Simulation summary

| Formula | Space group | Case | Method | Remark | Defect formation energy [eV] |
|---|---|---|---|---|---|
| Zn$_{2}$Ca$_{3}$Sr$_{2}$ | P$\bar{1}$, no. 2 | neutral v$_{\mathrm{Ca}}$ (4-fold site), 35-atom cell, from the pure elements | DFT-r2SCAN | - | 1.25 |
| Ge$_{7}$Si$_{4}$C | Cm, no. 8 | neutral v$_{\mathrm{Ge}}$ (site 2 of 7), 36-atom cell, from the pure elements | DFT-HSE06 | doubtful: it includes the strain energy of another functional's geometry | 2.44 |
| Pd$_{2}$GdO$_{4}$ | I4$_{1}$/a, no. 88 | neutral v$_{\mathrm{Gd}}$, 28-atom cell, from the pure elements | MACE-MPA-0 (machine-learned potential) | - | 11.23 |
| CdCs$_{3}$Br$_{5}$ | I4/mcm, no. 140 | neutral v$_{\mathrm{Cs}}$ (10-fold site), 36-atom cell, from the pure elements | DFT-PBEsol | - | 4.74 |
| GaPtV | I4mm, no. 107 | neutral Pt$_{\mathrm{Ga}}$, 27-atom cell, from the pure elements | PET-MAD-S 1.6 (machine-learned potential) | - | -0.44 |
| HgFr$_{2}$F$_{6}$ | Fm$\bar{3}$m, no. 225 | neutral Hg$_{\mathrm{i}}$, 36-atom cell, from the pure elements | DFT-HSE06 | doubtful: it includes the strain energy of another functional's geometry | -7.07 |
| CaRh6As4 | P-6m2 | neutral Rh vacancy (4-fold site), 33-atom cell, from the pure elements | DFT-r2SCAN | - | 0.89 |
| BiSb5Se3Te6 | P3m1 | neutral Se interstitial, 45-atom cell, from the pure elements | optB88-vdW | doubtful: it includes the strain energy of another functional's geometry | 1.63 |
| Zr2PtPdAl2 | P-6m2 | neutral Pt vacancy, 36-atom cell, from the pure elements | r²SCAN+rVV10 | doubtful: it includes the strain energy of another functional's geometry | 3.37 |
| Ag$_{2}$TeS | Pc, no. 7 | neutral v$_{\mathrm{Ag}}$ (next to 3 Ag, 1 S and 2 Te), 32-atom cell, from the pure elements | DFT-r2SCAN | - | 0.50 |
| Ni$_{2}$Co$_{7}$Hf$_{3}$ | C2/m, no. 12 | neutral v$_{\mathrm{Hf}}$ (20-fold site), 36-atom cell, from the pure elements | MACE-MPA-0 (machine-learned potential) | - | 4.31 |
| La3Rh9P2 | P-3m1 | neutral Rh-on-P antisite, 28-atom cell, from the pure elements | DFT-r2SCAN | - | 5.00 |
| Al$_{3}$Ag$_{4}$ | R3, no. 146 | neutral H$_{\mathrm{i}}$, 28-atom cell, Ag-rich | DFT-r2SCAN | - | 0.84 |
| InZr$_{4}$N | P2/m, no. 10 | neutral Zr$_{\mathrm{i}}$, 24-atom cell, from the pure elements | r²SCAN+rVV10 | doubtful: it includes the strain energy of another functional's geometry | 4.82 |
| IrPdCuGa | F-43m | neutral Cu-on-Ga antisite, 32-atom cell, from the pure elements | r²SCAN+D3(BJ) | - | 1.90 |
| InCu$_{2}$Pd | P4/mmm, no. 123 | neutral v$_{\mathrm{In}}$, 32-atom cell, from the pure elements | AM05 | doubtful: it includes the strain energy of another functional's geometry | 2.08 |
| Ga$_{4}$ZnMgO$_{8}$ | R3m, no. 160 | neutral v$_{\mathrm{Ga}}$ (6-fold site), 56-atom cell, from the pure elements | DFT-r2SCAN | - | 9.42 |
| V2Mo2Al3 | R-3m | neutral Mo vacancy, 28-atom cell, from the pure elements | DFT-PBEsol | - | 2.03 |
| Sc5Si2As | Fmmm | neutral Sc vacancy (14-fold site), 32-atom cell, from the pure elements | DFT-r2SCAN | - | 1.12 |
| AlGa$_{2}$ScN$_{4}$ | Cmmm, no. 65 | neutral v$_{\mathrm{Al}}$, 32-atom cell, from the pure elements | DFT-r2SCAN | - | 8.87 |
| MnMo$_{2}$Ti | F$\bar{4}$3m, no. 216 | neutral Ti$_{\mathrm{Mn}}$, 32-atom cell, from the pure elements | mBEEF | - | -0.37 |
| HgCd$_{3}$Se$_{4}$ | Pmc2$_{1}$, no. 26 | neutral Hg$_{\mathrm{Cd}}$ (site 1 of 2), 32-atom cell, from the pure elements | DFT (LDA) | doubtful: it includes the strain energy of another functional's geometry | 0.68 |
| CoIr$_{4}$La$_{2}$As$_{3}$ | P$\bar{4}$m2, no. 115 | neutral Ar$_{\mathrm{i}}$, 30-atom cell, from the pure elements | DFT-PBEsol | - | 7.33 |
| TiSn3S8 | P3m1 | neutral S-on-Sn antisite (site 3 of 3), 48-atom cell, from the pure elements | r²SCAN+rVV10 | doubtful: the cells may differ in a second way, such as a distortion that only some of them made, so their differences needn't come from the stated change | 3.22 |
| BaZnIn6 | P4/mmm | neutral Ba interstitial, 32-atom cell, from the pure elements | DFT-r2SCAN | - | 1.50 |
| ZnHg$_{3}$CdS$_{5}$ | Cm, no. 8 | neutral Hg$_{\mathrm{S}}$ (site 1 of 5), 30-atom cell, from the pure elements | DFT-r2SCAN | - | 4.09 |
| CoRhY$_{2}$C | P4/mmm, no. 123 | neutral v$_{\mathrm{Co}}$, 30-atom cell, from the pure elements | DFT-HSE06 | doubtful: it includes the strain energy of another functional's geometry | 2.48 |
| Nb$_{2}$TiAs | P1, no. 1 | neutral v$_{\mathrm{Ti}}$, 32-atom cell, from the pure elements | PET-OMat-S (machine-learned potential) | - | 2.54 |
| Ta5NbC6 | P-3m1 | neutral C vacancy (site 2 of 3), 48-atom cell, from the pure elements | r²SCAN+SOC | doubtful: it includes the strain energy of another functional's geometry | 0.80 |
| Ni$_{2}$ScP$_{2}$ | I4/mmm, no. 139 | neutral v$_{\mathrm{Ni}}$, 25-atom cell, from the pure elements | vdW-DF2 | doubtful: it includes the strain energy of another functional's geometry | -0.44 |
| Zn$_{8}$LaCa$_{3}$ | P3, no. 143 | neutral v$_{\mathrm{Ca}}$ (next to 3 Ca, 1 La and 12 Zn), 36-atom cell, from the pure elements | vdW-DF2 | doubtful: it includes the strain energy of another functional's geometry | 0.59 |
| Ga$_{3}$InN$_{4}$ | I$\bar{4}$2m, no. 121 | neutral v$_{\mathrm{N}}$, 32-atom cell, from the pure elements | PET-MAD-S 1.6 (machine-learned potential) | - | 2.18 |